Calculated properties

[HSE06 on r²SCAN geometries] P63mc phase of GaN incorporating 2.7×10²¹ Sn atoms per cm³ in place of 6.25% of its Ga atoms, periodic array of neutral dopants, at the undoped r2SCAN lattice, no spin-orbit coupling (remark: not checked against measurements): host-core-aligned shift of the valence band maximum (VBM) with doping = -0.084 eV, Bloch character retained by the valence band edge = 97 %, atom-projected weight of Sn at the valence band edge EV = 0.8 %, ΔEC on doping (host-core aligned) = -0.552 eV, spectral weight retained by the conduction band edge = 94 %, tin character of the conduction band edge = 8.4 %
[r²SCAN+SOC + Boltzmann transport with a constant mean free path] LaIrSi₃ (space group I4mm, no. 107), r2SCAN structure (remark: the same calculation in r2SCAN missed its lab check): Hall carrier concentration nH at 295 K (from the magnitude of the mean RH) = 7.22 ×10²² cm⁻³, Hall mobility per nanometre of carrier mean free path (T = 295 K) = 0.423 cm²/Vs
[B2GP-PLYP-D3(BJ)//ωB97X-D3(BJ)] gaseous SnCl3(NC4H8), name: trichloro(pyrrolidino)tin (remark: not checked against measurements; the ion is at best metastable): first adiabatic ionization energy = 8.02 eV
[HSE06//r²SCAN+rVV10] F/AlN(101̄0) with 2.2 F atoms nm⁻² adsorbed on the originally clean surface, reaction HF(g) → F(surface) + 1/2 H2(g), 0.93 nm² cell (remark: not checked against measurements): coverage-averaged reaction energy, 0 → this coverage = -0.95 eV
[HSE06 on r²SCAN geometries] amorphous Ga₂O₃, H atom (neighbours Ga at 1.65 Å (which has 4 O), Ga at 1.73 Å (4 O); nearest O at 2.40 and 2.47 Å) at an O vacancy holding one H (charge +1; as H on metal; the missing O was bonded to 3 Ga; nearest metals Ga at 1.7 Å, Ga at 1.8 Å, Ga at 2.4 Å, Ga at 3.0 Å and Ga at 3.1 Å) (remark: such values missed their lab check, which had only other elements; a learned potential made the glass; includes a lasting rearrangement of the glass): ²H quadrupolar coupling constant (C_Q) = 0.072 MHz, quadrupolar asymmetry = 0.54
[ωB97M-V//PBE0-D3(BJ)] gas-phase reaction PdCp(allyl) + HF → PdCpF + propene (remark: not checked against measurements; the saddle lies below the separated products; the products need a change of spin; the barrier from the reactants' complex may be much higher): one-step barrier height in enthalpy at 298 K with respect to the free reactants = 82.9 kJ mol⁻¹, ΔG^‡ at 298 K, 1 bar for one step, referenced to isolated reactants = 123 kJ mol⁻¹, ΔG^‡ at 500 K, 1 bar for one step, referenced to isolated reactants = 152 kJ mol⁻¹, ΔG^‡ at 700 K, 1 bar for one step, referenced to isolated reactants = 180 kJ mol⁻¹
[ωB97M-V//ωB97X-D3(BJ)] gaseous OsBr3, name: osmium tribromide (remark: the doublet is spin-contaminated, so the true gap may differ much): ΔEel(quartet → doublet) = 0.56 eV
[DFT-r2SCAN] peroxo species hosting self-trapped holes (charge state +2) in amorphous In-Ga-Zn-O (cation composition 3:1:1), on atoms within a few Å of an O site at the top of the valence band, originally bonded to Ga at 1.83 Å, Zn at 2.03 Å, In at 2.10 Å (remark: a learned potential made the glass; not checked against measurements, and a related check on crystals missed; one site in one model; the holes would rather be in the valence band): (2+/0) level's depth below the conduction band minimum = 1.34 eV, (2+/0) level relative to the valence band maximum = -0.15 eV
[r²SCAN+rVV10] model SiOCH: methylated a-SiO₂, 2.8 Si-CH₃ nm⁻², 1.4 OH nm⁻², reaction OH* + BuCCH → C6H9* + H2O (BuCCH = 1-hexyne), 1.45 nm² cell (remark: this method missed its lab check on barriers; one patch of a glass that a learned potential made; the slab may have a lower form): Ea from the adsorbed state = 2.40 eV, transition-state energy referenced to the reactants at infinite separation = 1.63 eV
[LDA on r²SCAN+rVV10 geometries] 180-degree domain wall lying in (100) in ferroelectric Pca21 HfO₂, with the tetragonal pattern kept and the polar layers in register, at +1% biaxial strain across the polar axis (remark: not checked against measurements): σDW = 249.6 mJ/m², wall-migration barrier for the entire wall advancing one step, each O staying in its own cation tetrahedron = 130.7 mJ/m²
[r²SCAN with semicore states] amorphous ternary oxide containing indium and zinc in a mole ratio of 1 to 2, In atom (bonded to 5 O at 2.08 to 2.18 Å), defect-free, quenched sample 2 (remark: such values missed their lab check, which had only other elements; a learned potential made the glass): QCC C_Q for In-115 = 153 MHz
[r²SCAN+rVV10] clean Si(001)-2×1 with rebonded SB steps, reaction C2H4(g) → C2H4* (addition to dangling bonds; one C atom bonds to each site) at two neighbouring rebonded atoms at a step's foot (bare Si and bare Si), 4.73 nm² cell (remark: not checked against measurements; the steps were kept buckled, though a level form with spins is lower in some methods): pre-reaction adsorption energy, negative when bound = -0.85 eV